First-principles data

fcc Cu Σ5 (310)[001] symmetric tilt GB with N on an interstitial site, one N atom per 0.20 nm² of boundary, pulled along its normal at 0 K with the lateral lattice held, 40-site bicrystal 3.6 Å across at its narrowest with boundaries 12 Å apart, strain counted from the clean bicrystal's length, tension positive | DFT-PBEsol | normal stress (at 0% strain): -4.4 GPa | normal stress (at 3% strain): 1.6 GPa | normal stress (at 6% strain): 6.7 GPa | normal stress (at 9% strain): 9.6 GPa | normal stress (at 12% strain): 12.3 GPa | normal stress (at 15% strain): 14.2 GPa